Simulation summary

Q: What does r2SCAN+D4 give for monoclinic LaS3Sb [P21/c]?
A: The surface V_S formation energy is 1.82 eV.

Q: What does r2SCAN+rVV10 give for orthorhombic InS?
A: The surface V_S formation energy is 1.94 eV.

Q: What does r2SCAN+rVV10 give for orthorhombic GaInS3 [Cmc21]?
A: The surface V_S formation energy is 2.50 eV.

Q: What does r2SCAN+rVV10 give for anorpiment (As2S3) [P-1]?
A: The surface V_S formation energy is 0.75 eV.